Simulation summary

| Compound | Symmetry | Theory | Theoretical smallest direct gap [eV] |
|---|---|---|---|
| ordered Hg0.25Cd0.75S0.25Te0.75 | R3m, #160 | r²SCAN | 0.195 |